DFT results

Hf5Ga [Cmmm] by HSE06 hybrid DFT -> N(E) within ~0.2 eV of EF 0.774 states/eV per atom
ordered Ba0.5Sr0.5AgZn [P-3m1], (11-20) surface plane, film thickness 4.6 Å by r2SCAN meta-GGA (remark: doubtful) -> N(E) within ~0.2 eV of EF 0.521 states/eV per atom
La2BiTe [I41/amd], (101) surface plane, film thickness 11.6 Å by HISS -> N(E) within ~0.2 eV of EF 0.339 states/eV per atom
Ir2RhAl8 [Immm], (001) surface, 11.4 Å film by DFT-LDA -> N(E) within ~0.2 eV of EF 0.323 states/eV per atom
ScTiSi [P4/nmm] by r2SCAN meta-GGA -> N(E) within ~0.2 eV of EF 0.773 states/eV per atom
Cu2Al [Cmcm], (001) surface plane, film thickness 10.6 Å by DFT-LDA -> N(E) within ~0.2 eV of EF 0.287 states/eV per atom
Hf6PtP2 [P-62m], (10-10) surface, 19.0 Å film by WC -> N(E) within ~0.2 eV of EF 0.781 states/eV per atom
IrPt, slab cut parallel to the (001) plane, ≈8 Å thick, Ir → Rh substitution at the outermost Ir sites by TM -> N(E) within ~0.2 eV of EF 1.347 states/eV per atom
AuAsTe [C2/m], (100) surface plane, film thickness 5.9 Å by MS0 (remark: doubtful) -> N(E) within ~0.2 eV of EF 0.401 states/eV per atom
Au3Sb2 [Ibam], (010) surface plane, film thickness 11.3 Å by GGA-PBEsol -> N(E) within ~0.2 eV of EF 0.430 states/eV per atom
PtPd2Cu [Cmcm] by r2SCAN meta-GGA -> N(E) within ~0.2 eV of EF 1.445 states/eV per atom
Sc4Ge2O [I4/mmm] by DFT-LDA -> N(E) within ~0.2 eV of EF 1.063 states/eV per atom